PBEsol gives SrRuTeO6 (P312) a highest spin moment of any atom of 1.447 Bohr magnetons. r2SCAN gives PbFCl-type NdSF a highest spin moment of any atom of 2.711 Bohr magnetons and a median energy of optical transitions of 6.435 eV. HSE06 predicts that RaVF<sub>6</sub> (R-3m, rhombohedral) has a highest spin moment of any atom of 0.955 Bohr magnetons. HLE16 predicts that Na<sub>2</sub>SrMnP<sub>2</sub>O<sub>8</sub> (P-3m1, trigonal) has a highest spin moment of any atom of 4.695 Bohr magnetons. HSE06 gives RbRuO<sub>2</sub> (C2/c, monoclinic) (1.5 GPa) a highest spin moment of any atom of 0.691 Bohr magnetons. HSE06 gives NdBiSbO<sub>4</sub>I (I4/mmm, tetragonal) a highest spin moment of any atom of 2.829 Bohr magnetons. PBEsol predicts that Co<sub>3</sub>Sn<sub>2</sub> (P4/mmm, tetragonal) has a highest spin moment of any atom of 1.633 Bohr magnetons. LDA predicts that NaAgMnTe<sub>2</sub> (Cm, monoclinic) (1.5 GPa) has a highest spin moment of any atom of 4.344 Bohr magnetons. r2SCAN predicts that Li<sub>2</sub>CoInF<sub>7</sub> (Ima2, orthorhombic) has a highest spin moment of any atom of 2.750 Bohr magnetons. HSEsol predicts that monoclinic Cr<sub>5</sub>Te<sub>8</sub> has a highest spin moment of any atom of 3.467 Bohr magnetons. r2SCAN predicts that ZnNiO<sub>2</sub> (Pmmm, orthorhombic) has a highest spin moment of any atom of 1.559 Bohr magnetons. rev-vdW-DF2 gives NiC<sub>2</sub>N<sub>2</sub>SeS (Cm, monoclinic) (↑↑↓) a highest spin moment of any atom of 1.206 Bohr magnetons.